Simulation summary

r2SCAN on HSE06 geometries predicts that the complex formed by a substitutional sulfur impurity at the oxygen site and a substitutional aluminum impurity at the silicon site in α-quartz silica (charge +2, spin 1/2, about C1 symmetry, nucleus: S with 1 O at 1.58 Å and 1 Si at 2.35 Å, part of the defect and with the most spin) (remark: the sign means little, as η is near 1) has a ³³S NQCC of -36.7 MHz.